Fe6AlAsN2 [#121], neutral aluminum-on-iron antisite (Al_Fe) (13-fold site), 40-atom supercell, referenced to the pure elements by PBE → formation energy E_f 0.68 eV
NbTi3O8 [Pmm2], neutral Ti vacancy (site 1 of 3), 24-atom cell, from the pure elements by LAK (remark: doubtful: it includes the strain energy of another functional's geometry) → formation energy E_f 9.79 eV